First-principles data

r²SCAN predicts that Ag substituting for Al at the (101)[010] symmetric tilt grain boundary in θ-CuAl2 (substituting for Al 2.4 Å from the boundary plane, one solute atom per 0.92 nm²) (remark: not checked against measurements; a lower structure of the clean boundary exists) has a segregation energy from a substitutional site in bulk CuAl2 (negative if bound) of -0.14 eV.